Within MACE-MPA-0 (machine-learned potential), cubic Gd3InO (space group Pm-3m) is found to have a Hill shear modulus of 45.29 GPa, an E_Hill of 115.7 GPa, a C11 of 144.8 GPa, a C12 of 57.84 GPa, a C44 of 46.54 GPa and a maximum zone-centre vibrational frequency of the computational cell of 315.6 cm-1.

Within MACE-MPA-0 (machine-learned potential), orthorhombic ordered YCd0.5Zn0.5 (space group Pmma) is found to have a Hill shear modulus of 26.38 GPa, an E_Hill of 68.04 GPa, a maximum zone-centre vibrational frequency of the computational cell of 140.1 cm-1, a ν_VRH of 0.289, a longitudinal sound speed in the polycrystalline material of 3.857 km/s and a transverse sound velocity vt of the polycrystalline aggregate of 2.100 km/s.

orthorhombic TaRuCoPt (space group Pmmm) was studied in MACE-MPA-0 (machine-learned potential), where its Hill shear modulus equals 141.1 GPa, its E_Hill equals 362.4 GPa, its maximum zone-centre vibrational frequency of the computational cell equals 197.3 cm-1, its ν_VRH equals 0.285, its longitudinal sound speed in the polycrystalline material equals 5.496 km/s and its transverse sound velocity vt of the polycrystalline aggregate equals 3.016 km/s.

Within Stillinger-Weber (force field), monoclinic Hg2ZnCdS4 (space group Cm) (1/1 SL) is found to have a Hill shear modulus of 26.56 GPa, an E_Hill of 70.43 GPa, a maximum zone-centre vibrational frequency of the computational cell of 423.5 cm-1, a ν_VRH of 0.326, a longitudinal sound speed in the polycrystalline material of 4.068 km/s and a transverse sound velocity vt of the polycrystalline aggregate of 2.068 km/s.

monoclinic Ba2LiCuAs2 (space group C2/m) (1/1 SL) was studied in PET-MAD-S 1.6 (machine-learned potential), where its Hill shear modulus equals 18.16 GPa, its E_Hill equals 46.47 GPa, its maximum zone-centre vibrational frequency of the computational cell equals 548.7 cm-1, its ν_VRH equals 0.280, its longitudinal sound speed in the polycrystalline material equals 3.617 km/s and its transverse sound velocity vt of the polycrystalline aggregate equals 2.000 km/s.

Within SevenNet-0 (machine-learned potential), tetragonal Co2InS2 (space group I4/mmm) is found to have a Hill shear modulus of 14.51 GPa, an E_Hill of 39.24 GPa, a C11 of 81.33 GPa, a C12 of 51.52 GPa, a C13 of 34.27 GPa and a C33 of 40.22 GPa.

Within SevenNet-l3i5 (machine-learned potential), HfTiSe3 (space group P21/m) is found to have a Hill shear modulus of 28.30 GPa, an E_Hill of 71.73 GPa, a maximum zone-centre vibrational frequency of the computational cell of 282.1 cm-1, a ν_VRH of 0.268, a longitudinal sound speed in the polycrystalline material of 3.545 km/s and a transverse sound velocity vt of the polycrystalline aggregate of 1.997 km/s.

Within PET-OMat-S+D3(BJ) (machine-learned potential), rhombohedral RbCsKCu3P2 (space group R3m) (1/1 SL) is found to have a Hill shear modulus of 8.94 GPa, an E_Hill of 24.13 GPa, a maximum zone-centre vibrational frequency of the computational cell of 367.4 cm-1, a ν_VRH of 0.350, a longitudinal sound speed in the polycrystalline material of 3.018 km/s and a transverse sound velocity vt of the polycrystalline aggregate of 1.451 km/s.

Within SevenNet-0 (machine-learned potential), Y5C (space group R-3m) is found to have a Hill shear modulus of 12.43 GPa, an E_Hill of 34.31 GPa, a C11 of 72.11 GPa, a C12 of 38.09 GPa, a C13 of 38.55 GPa and a C33 of 57.02 GPa.

Within PET-OMAD-S (machine-learned potential), Nb6TeS (space group Pm-3) (1 + 1 superlattice) is found to have a Hill shear modulus of 71.02 GPa, an E_Hill of 186.6 GPa, a maximum zone-centre vibrational frequency of the computational cell of 259.0 cm-1, a ν_VRH of 0.314, a longitudinal sound speed in the polycrystalline material of 5.457 km/s and a transverse sound velocity vt of the polycrystalline aggregate of 2.844 km/s.

Within MACE-MPA-0 (machine-learned potential), tetragonal FeCoNi2 (space group P4/mmm) is found to have a Hill shear modulus of 97.97 GPa, an E_Hill of 252.5 GPa, a C11 of 276.4 GPa, a C12 of 173.0 GPa, a C13 of 147.1 GPa and a C33 of 302.9 GPa.

tetragonal Ag2AlFeS4 (space group I-4) was studied in SevenNet-l3i5 (machine-learned potential), where its Hill shear modulus equals 15.51 GPa, its E_Hill equals 42.57 GPa, its C11 equals 70.94 GPa, its C12 equals 50.75 GPa, its C13 equals 47.51 GPa and its C33 equals 66.77 GPa.

orthorhombic Nb2Pd3Pt3 (space group Pmmn) (2/2 SL) was studied in MACE-MPA-0 (machine-learned potential), where its Hill shear modulus equals 101.4 GPa, its E_Hill equals 266.0 GPa, its ν_VRH equals 0.311, its longitudinal sound speed in the polycrystalline material equals 5.094 km/s, its transverse sound velocity vt of the polycrystalline aggregate equals 2.667 km/s and its Debye temperature (elastic) equals 353.4 K.

Within Stillinger-Weber (force field), Cd2SeS (space group P3m1) (3 + 3 superlattice) is found to have a Hill shear modulus of 35.91 GPa, an E_Hill of 89.09 GPa, a ν_VRH of 0.240, a longitudinal sound speed in the polycrystalline material of 4.447 km/s, a transverse sound velocity vt of the polycrystalline aggregate of 2.599 km/s and a Debye temperature (elastic) of 288.8 K.

Within MACE-MPA-0 (machine-learned potential), NiCuSn4 (space group P4/mmm) is found to have a Hill shear modulus of 15.27 GPa, an E_Hill of 42.67 GPa, a C11 of 91.55 GPa, a C12 of 70.69 GPa, a C13 of 46.28 GPa and a C33 of 110.8 GPa.

Within EAM (force field), monoclinic AgAuCu4 (space group C2/m) (2/2 SL) is found to have a Hill shear modulus of 22.43 GPa, an E_Hill of 63.17 GPa, a ν_VRH of 0.408, a longitudinal sound speed in the polycrystalline material of 3.603 km/s, a transverse sound velocity vt of the polycrystalline aggregate of 1.418 km/s and a Debye temperature (elastic) of 199.1 K.

rhombohedral Sc4RuAg2Ga (space group R-3m) was studied in SevenNet-0 (machine-learned potential), where its Hill shear modulus equals 16.27 GPa, its E_Hill equals 45.69 GPa, its C11 equals 106.7 GPa, its C12 equals 67.03 GPa, its C13 equals 60.69 GPa and its C33 equals 125.9 GPa.

Within SevenNet-0 (machine-learned potential), tetragonal Eu2Li2Te2HF (space group P-4m2) (1/1 SL) is found to have a Hill shear modulus of 19.84 GPa, an E_Hill of 51.39 GPa, a maximum zone-centre vibrational frequency of the computational cell of 808.1 cm-1, a ν_VRH of 0.295, a longitudinal sound speed in the polycrystalline material of 3.428 km/s and a transverse sound velocity vt of the polycrystalline aggregate of 1.849 km/s.

La4Pd4CuAg (space group Pmma) (2 + 2 superlattice) was studied in PET-OMat-S (machine-learned potential), where its Hill shear modulus equals 11.05 GPa, its E_Hill equals 31.18 GPa, its ν_VRH equals 0.412, its longitudinal sound speed in the polycrystalline material equals 3.055 km/s, its transverse sound velocity vt of the polycrystalline aggregate equals 1.184 km/s and its Debye temperature (elastic) equals 138.0 K.

Within SevenNet-0 (machine-learned potential), rhombohedral Cu2InGaO4 (space group R-3m) (1/1 SL) is found to have a Hill shear modulus of 31.22 GPa, an E_Hill of 87.11 GPa, a C11 of 165.4 GPa, a C12 of 94.35 GPa, a C13 of 107.7 GPa and a C33 of 380.6 GPa.

RbAgCdSe2 (space group I-4m2) was studied in MACE-MPA-0+D3(BJ) (machine-learned potential), where its Hill shear modulus equals 12.68 GPa, its E_Hill equals 32.77 GPa, its C11 equals 53.70 GPa, its C12 equals 14.88 GPa, its C13 equals 15.47 GPa and its C33 equals 39.29 GPa.

Within PET-MAD-S 1.6 (machine-learned potential), cubic ordered PdIn1.5Ga0.5 (space group Pn-3m) is found to have a Hill shear modulus of 16.94 GPa, an E_Hill of 47.80 GPa, a C11 of 113.3 GPa, a C12 of 77.02 GPa, a C44 of 16.20 GPa and a maximum zone-centre vibrational frequency of the computational cell of 190.6 cm-1.

B8 barium oxide was studied in WC, where its Hill shear modulus equals 33.43 GPa, its E_Hill equals 88.00 GPa, its C11 equals 123.4 GPa, its C12 equals 68.95 GPa, its C13 equals 39.01 GPa and its C33 equals 179.4 GPa. Experiment gives BaO (rock salt, Fm-3m) a shear modulus of 36.7 GPa (280 K, adiabatic, Hill average of single-crystal constants, ultrasonic pulse).

rhombohedral Sc2AsS (space group R-3m) was studied in PET-OMat-S (machine-learned potential), where its Hill shear modulus equals 54.94 GPa, its E_Hill equals 136.3 GPa, its C11 equals 156.9 GPa, its C12 equals 46.15 GPa, its C13 equals 60.69 GPa and its C33 equals 140.4 GPa.